Calculated properties

ordered In0.2Ga0.4Al0.4As in Cm by revTPSS => mean atomic volume 23.9 Å³/atom